Computed values

We ran r2SCAN on Cl at the (11-23)[1-100] symmetric tilt grain boundary in hcp Ru (substituting for Ru, 3.63 solute atoms per nm²) (remark: the solute changed the boundary's structure) and found that its shortest Cl-Ru distance is 2.29 Å, its Bader charge of the Cl solute is -0.53 e and its expansion normal to the boundary, relative to the clean one is 0.02 Å.